Calculated properties

According to r2SCAN+rVV10, the P3̄m1 Ba₅Ta₄O₁₅(0001)/Fm3̄m LaP(100) interface has a work of separation of 0.52 J m⁻², a smallest cross-interface atomic separation of 2.76 Å and an interfacial dipole energy of -1.60 eV.
At the r2SCAN+rVV10 level, the Fm3̄m Cu(100)/P4̄m2 AlGaAs₂(001) [zincblende (100)] interface (remark: this method failed a lab check: work of separation) shows a work of separation of 1.68 J m⁻².